1. gaseous Hf(MeCp)2Me, name: methylbis(methylcyclopentadienyl)hafnium: binary-encounter-Bethe (BEB) theory on G0W0 levels//ωB97X-D3(BJ) (remark: not checked against measurements) σ_max (total electron-impact ionization) 40.0 Å², electron kinetic energy at the ionisation cross-section peak (E_peak) 68 eV
2. gaseous Co(EtCp)H, name: (ethylcyclopentadienyl)hydridocobalt: binary-encounter-Bethe (BEB) theory on G0W0 levels//ωB97X-D3(BJ) (remark: not checked against measurements) σ_max (total electron-impact ionization) 20.9 Å², electron kinetic energy at the ionisation cross-section peak (E_peak) 80 eV
3. gaseous ZnMePh, name: methyl(phenyl)zinc: binary-encounter-Bethe (BEB) theory on G0W0 levels//ωB97X-D3(BJ) (remark: this method missed its lab check) σ_max (total electron-impact ionization) 20.4 Å²
4. gaseous Nb(tBu)Cl4, name: (tert-butyl)tetrachloroniobium: binary-encounter-Bethe (BEB) theory on G0W0 levels//ωB97X-D3(BJ) (remark: not checked against measurements) σ_max (total electron-impact ionization) 30.2 Å², electron kinetic energy at the ionisation cross-section peak (E_peak) 70 eV
5. gaseous Ti(CH2tBu)Cl3, name: trichloro(neopentyl)titanium: binary-encounter-Bethe (BEB) theory on Hartree-Fock orbitals with an ωB97M-V threshold (remark: not checked against measurements) σ_max (total electron-impact ionization) 24.4 Å², electron kinetic energy at the ionisation cross-section peak (E_peak) 76 eV
6. gaseous GaCl2(OCH2CF3), name: dichloro(2,2,2-trifluoroethoxo)gallium: binary-encounter-Bethe (BEB) theory on Hartree-Fock orbitals with an ωB97M-V threshold (remark: this method missed its lab check) σ_max (total electron-impact ionization) 15.3 Å²
7. gaseous SiHEt, name: ethylhydridosilicon: binary-encounter-Bethe (BEB) theory on G0W0 levels//ωB97X-D3(BJ) (remark: this method missed its lab check) σ_max (total electron-impact ionization) 10.5 Å²
8. gaseous Sn(iPr)(NMe2)3, name: tris(dimethylamido)(isopropyl)tin: binary-encounter-Bethe (BEB) theory on Hartree-Fock orbitals with an ωB97M-V threshold (remark: this method missed its lab check) σ_max (total electron-impact ionization) 35.5 Å²
9. gaseous GeCl4(py), name: tetrachloro(pyridine)germanium: binary-encounter-Bethe (BEB) theory on G0W0 levels//ωB97X-D3(BJ) (remark: this method missed its lab check) σ_max (total electron-impact ionization) 30.0 Å²
10. gaseous c-C4F6, name: hexafluorocyclobutene: binary-encounter-Bethe (BEB) theory on G0W0 levels//ωB97X-D3(BJ) (remark: this method missed its lab check) σ_max (total electron-impact ionization) 12.8 Å²
11. gaseous AsMe, name: methylarsenic: binary-encounter-Bethe (BEB) theory on Hartree-Fock orbitals with an ωB97M-V threshold (remark: this method missed its lab check) σ_max (total electron-impact ionization) 7.42 Å²
12. gaseous Si(NEtMe)(OMe)2, name: (ethylmethylamido)dimethoxosilicon: binary-encounter-Bethe (BEB) theory on Hartree-Fock orbitals with an ωB97M-V threshold (remark: this method missed its lab check) σ_max (total electron-impact ionization) 21.2 Å²
13. gaseous ZnCp, name: (cyclopentadienyl)zinc: binary-encounter-Bethe (BEB) theory on G0W0 levels//ωB97X-D3(BJ) (remark: this method missed its lab check) σ_max (total electron-impact ionization) 15.1 Å²
14. gaseous ZnMe(NEtMe), name: (ethylmethylamido)(methyl)zinc: binary-encounter-Bethe (BEB) theory on Hartree-Fock orbitals with an ωB97M-V threshold (remark: this method missed its lab check) σ_max (total electron-impact ionization) 16.4 Å²
15. gaseous AlMe(NMe2), name: (dimethylamido)(methyl)aluminium: binary-encounter-Bethe (BEB) theory on Hartree-Fock orbitals with an ωB97M-V threshold (remark: this method missed its lab check) σ_max (total electron-impact ionization) 14.2 Å²
16. gaseous Pt(CO)4, name: tetracarbonylplatinum: binary-encounter-Bethe (BEB) theory on G0W0 levels//ωB97X-D3(BJ) (remark: not checked against measurements) σ_max (total electron-impact ionization) 18.2 Å², electron kinetic energy at the ionisation cross-section peak (E_peak) 88 eV